DFT results

Formula & Case & Functional & Remark & Result \\
\hline
adsorbed CH3N(CH2)CH3 on Ru(0001) & - & optB88-vdW//rev-vdW-DF2 & the same calculation in rev-vdW-DF2 missed its lab check & formation energy (against CH4(g), NH3(g) and H2(g)) 1.58 eV \\
Ga vacancy near the interface of Al2O3 on GaN(0001) & 0.8 Å into the GaN from interface 1, the Ga face, (0001), of GaN against Al2O3, at a site bonded to 3 N + 1 O, Fermi level at the VBM of GaN, against α-Ga & r2SCAN & one site in one model; includes a wider rearrangement of the stack; not converged with the cell's size; not checked against measurements & formation energy (charge -2) 8.98 eV; formation energy (charge -3) 10.65 eV \\
adsorbed Co(C2H4) on Co(0001) & - & RPBE//rev-vdW-DF2 & the same calculation in rev-vdW-DF2 missed its lab check & formation energy (against Co(s), CH4(g) and H2(g)) 2.57 eV \\
CH2CHCH2 on Ni/Si-terminated NiSi(111) & - & RPBE//rev-vdW-DF2 & the same calculation in rev-vdW-DF2 missed its lab check & formation energy (against CH4(g) and H2(g)) 2.25 eV \\
SiBrI(ads) on HfSi(210) (Si-term., b < c < a) & - & RPBE//rev-vdW-DF2 & the same calculation in rev-vdW-DF2 missed its lab check & formation energy (against HBr(g), SiH4(g), HI(g) and H2(g)) -2.04 eV \\
N2 molecule at an interstitial site in amorphous InGaZnO with an In:Ga:Zn ratio of 3:2:1 & at a site beside a void where it rests at charge 0 as an N2 molecule, with N bonded to no metal, and N bonded to no metal, Fermi level at the conduction band minimum, against N2 gas & DD-PBE0 & a learned potential made the glass; not checked against measurements; without dispersion; one site in one model & formation energy (charge 0) 1.79 eV \\
an O vacancy near the interface of HfO2/SiO2 on Si(001) & 0.1 Å into the amorphous HfO2 from interface 2, the first interface of SiO2 with HfO2, at a site bonded to 2 Hf + 1 Si, Fermi level at the VBM of Si, against O2 molecules & r2SCAN & one site in one model; the defect moves or rebonds away from this site; includes a wider rearrangement of the stack; not converged with the cell's size; a lower structure may be missing; not checked against measurements & formation energy (charge +2) 4.48 eV \\
substitutional fluorine impurity (F_O) in amorphous InGaZnO4 prepared by melt quenching at 270 K/ps & at an O site originally bonded to Ga at 1.88 Å, Ga at 1.91 Å, Zn at 2.09 Å, In at 2.28 Å, Fermi level at the conduction band minimum, against ½F2 and ½O2 & HSE06 (relaxed in HSE06) & a learned potential made the glass; not checked against measurements; one site in one model; may include the glass's own relaxation & formation energy (charge +1) -0.57 eV \\
Al(CH3)2ClF on Al/Rh-terminated RhAl(110) & - & RPBE//rev-vdW-DF2 & the same calculation in rev-vdW-DF2 missed its lab check & formation energy (against Al(s), CH4(g), HCl(g), HF(g) and H2(g)) -1.34 eV \\
F_O in amorphous In-Ga-Zn-O (In:Ga:Zn = 2:1:3) & at an O site originally bonded to In at 2.15 Å, In at 2.18 Å, In at 2.22 Å, In at 2.28 Å, Fermi level at the conduction band minimum, against ½F2 and ½O2 & DD-PBE0 & a learned potential made the glass; not checked against measurements; one site in one model; includes a lasting rearrangement of the glass & formation energy (charge -1) 0.69 eV \\
V_O in a-In-Ga-Zn-O (In:Ga:Zn = 4:2:3) & mean over sites, Fermi level at the conduction band minimum, against ½O2 & r2SCAN & a learned potential made the glass; not checked against measurements & formation energy (charge +2) 2.86 eV \\
adsorbed CHC on Rh(211) & - & RPBE//rev-vdW-DF2 & the same calculation in rev-vdW-DF2 missed its lab check & formation energy (against CH4(g) and H2(g)) 2.28 eV \\
adsorbed Mo(C2H5)I3 on Mo(110) & - & RPBE//rev-vdW-DF2 & the same calculation in rev-vdW-DF2 missed its lab check; some starts fell apart, so it may be short-lived & formation energy (against Mo(s), CH4(g), HI(g) and H2(g)) -2.98 eV \\
star-C4 adsorbed on Si-terminated tetragonal WSi2(112) & star-C4: three bare carbon atoms around a fourth & rev-vdW-DF2 & this method missed its lab check; the surface itself rearranges & formation energy (against CH4(g) and H2(g)) 7.77 eV \\
MoO2(NH)Br bound to the (001) face of β-Mo2N terminated by both molybdenum and nitrogen & - & optB88-vdW//rev-vdW-DF2 & the same calculation in rev-vdW-DF2 missed its lab check; the program warned about an electronic state & formation energy (against Mo(s), HBr(g), NH3(g), H2O(g) and H2(g)) -5.06 eV \\
CH3CH2C(ads) on IrSi(011) (b < a < c setting) with outermost Si layer & - & r2SCAN+rVV10//rev-vdW-DF2 & the same calculation in rev-vdW-DF2 missed its lab check & formation energy (against CH4(g) and H2(g)) 2.95 eV \\
adsorbed CH3CH(CH3)NCH on Ni(111) & - & RPBE//rev-vdW-DF2 & the same calculation in rev-vdW-DF2 missed its lab check & formation energy (against CH4(g), NH3(g) and H2(g)) 4.59 eV \\
CH3CH2O* on F-precovered Ir(111), 11.6 F nm⁻² & 1.03 nm² cell & r2SCAN+rVV10//rev-vdW-DF2 & the same calculation in rev-vdW-DF2 missed its lab check on clean surfaces & formation energy (against CH4(g), H2O(g) and H2(g)) 0.67 eV; change in adsorption energy from the clean surface (positive if weaker) -0.81 eV \\
SiBrCl2 adsorbed on Si-terminated tetragonal MoSi2(112) & - & r2SCAN+rVV10//rev-vdW-DF2 & the same calculation in rev-vdW-DF2 missed its lab check & formation energy (against HCl(g), SiH4(g), HBr(g) and H2(g)) -3.70 eV \\
Si(CH3)(OCH(CH2N(CH3)2)(CH3)) adsorbed on Cu(111) & - & RPBE//rev-vdW-DF2 & the same calculation in rev-vdW-DF2 missed its lab check & formation energy (against CH4(g), SiH4(g), H2O(g), NH3(g) and H2(g)) 6.16 eV \\
RuCl* on RuAl(100) (Al-terminated) with 5.6 I per nm² pre-adsorbed & 1.07 nm² cell & RPBE//rev-vdW-DF2 & the same calculation in rev-vdW-DF2 missed its lab check on clean surfaces & formation energy (against Ru(s), HCl(g) and H2(g)) 0.75 eV; change in adsorption energy from the clean surface (positive if weaker) 1.42 eV \\
CH3CH2CH2CH on Al/Sc-terminated Al3Sc(111) & - & r2SCAN+rVV10//rev-vdW-DF2 & the same calculation in rev-vdW-DF2 missed its lab check & formation energy (against CH4(g) and H2(g)) 2.41 eV \\
SiHCl on Si-terminated MnP-type RhSi(011), axes b < a < c & - & r2SCAN+rVV10//rev-vdW-DF2 & the same calculation in rev-vdW-DF2 missed its lab check & formation energy (against SiH4(g), HCl(g) and H2(g)) -2.03 eV \\
near-interface V_O, amorphous HfO2 on 1L MoS2 & 5.2 Å into the amorphous HfO2 from interface 1, at a site bonded to 4 Hf, Fermi level at the VBM of monolayer MoS2, against O2 molecules & HSE06+D3(BJ) & one site in one model; not checked against measurements & formation energy (charge +1) 3.61 eV; formation energy (charge 0) 6.20 eV \\
CHNH2 adsorbed on the (10-12) facet of NbSi2 with Si as the terminating layer & - & RPBE//rev-vdW-DF2 & the same calculation in rev-vdW-DF2 missed its lab check; the surface itself rearranges & formation energy (against CH4(g), NH3(g) and H2(g)) 1.71 eV \\
ZrBr2 adsorbed on Si-terminated ZrSi2(021) (axes c < a < b) & - & RPBE//rev-vdW-DF2 & the same calculation in rev-vdW-DF2 missed its lab check & formation energy (against Zr(s), HBr(g) and H2(g)) -3.92 eV \\
single-atom Si adsorbate on the mixed Al+Ni termination of NiAl(110) & - & optB88-vdW//rev-vdW-DF2 & the same calculation in rev-vdW-DF2 missed its lab check & formation energy (against SiH4(g) and H2(g)) 0.13 eV \\
interstitial H in the SiO2/Si(111) interface region & 5.3 Å into the amorphous SiO2 from interface 2, bonded to 1 O at charge +1, bonded to 1 Si at charge -1, Fermi level at the VBM of Si, against H2 molecules & r2SCAN & one site in one model; not checked against measurements & formation energy (charge +1) 1.22 eV; formation energy (charge 0) 2.31 eV; formation energy (charge -1) 2.71 eV \\
single water molecule incorporated molecularly or as two hydroxyl groups in amorphous indium gallium zinc oxide (In:Ga:Zn = 2:1:1) & at a site beside a void where it rests at charge 0 as two hydroxyls, with O bonded to Ga at 1.86 Å, Zn at 1.95 Å, and O bonded to Ga at 2.03 Å, Zn at 2.05 Å, In at 2.21 Å, Fermi level at the conduction band minimum, against water vapour & r2SCAN & a learned potential made the glass; not checked against measurements, and a related check on crystals missed; without dispersion; one site in one model & formation energy (charge 0) -0.94 eV \\
C vacancy near the interface of SiO2 on 4H-SiC(11-20) & 3.8 Å into the 4H-SiC from interface 1, at a site bonded to 4 Si, Fermi level at the VBM of 4H-SiC, against graphite & HSE06 & one site in one model; not checked against measurements & formation energy (charge +2) 1.68 eV; formation energy (charge +1) 3.19 eV; formation energy (charge 0) 4.84 eV; formation energy (charge -1) 7.67 eV; formation energy (charge -2) 10.50 eV \\
Al(C2H5)(dmap) adsorbed on Al-terminated θ-CuAl2(001) & dmap: 1-dimethylamino-2-propoxide & r2SCAN+rVV10//rev-vdW-DF2 & the same calculation in rev-vdW-DF2 missed its lab check & formation energy (against Al(s), CH4(g), H2O(g), NH3(g) and H2(g)) 3.59 eV \\
indium on the aluminum site near the interface of a-Al2O3 on a-InGaZn4O7 & 5.3 Å into the amorphous Al2O3 from interface 1, at a site bonded to 4 O, Fermi level at the VBM of amorphous InGaZn4O7, against tetragonal In and fcc Al & HISS & one site in one model; a hybrid's energy for a metal is a doubtful reference; not checked against measurements & formation energy (charge 0) 4.48 eV \\